CuF2, sheet, +2.4% biaxial strain in its plane by GGA-PBE → m<sub>h</sub>* (harmonic average over directions) 1.699 m₀, maximum atom-resolved spin moment 0.707 Bohr magnetons, strain energy E<sub>s</sub> 2.873 meV atom⁻¹, avg. in-plane σ<sub>2D</sub> (tension > 0) 0.886 N/m
CrMgF<sub>5</sub> in C2/c by r²SCAN → maximum atom-resolved spin moment 2.860 Bohr magnetons
wurtzite AlN in P63mc, -2.25% uniaxial strain along [11-20], other dimensions held by MEAM (force field) → strain energy E<sub>s</sub> 5.756 meV atom⁻¹, σ (uniaxial, tension positive) -8.099 GPa
MgBaF<sub>2</sub>Cl<sub>2</sub> in Cm by r²SCAN → conduction-band effective mass 0.95 m₀
carobbiite (KF), +1.6% (001) biaxial strain by r²SCAN → theoretical band gap E<sub>g</sub> 6.75 eV; vs measured: unstrained KF (rocksalt, Fm-3m): band gap = 10.9 eV (80 K, direct, Γ15(3/2)-Γ1 interband threshold, optical absorption)
Al<sub>5</sub>CoW<sub>2</sub> in P4/mmm by GGA-PBEsol → average DOS within approximately ±0.2 eV of the Fermi level 0.421 states/eV per atom, near-E<sub>F</sub> spin polarization -55.91 %, maximum atom-resolved spin moment 1.254 Bohr magnetons
GaIn<sub>3</sub>Te<sub>4</sub> in P3m1, -3% (0001) biaxial strain by PBE+D3 → theoretical minimum direct band gap 0.559 eV
rutile-type ZrO<sub>2</sub> by GGA-PBEsol → elastic stiffness constant C<sub>33</sub> 459.4 GPa, elastic stiffness constant C<sub>44</sub> 94.15 GPa, ν<sub>H</sub> 0.304; vs measured: ZrO2 (phase not stated): Poisson's ratio = 0.31 (298 K)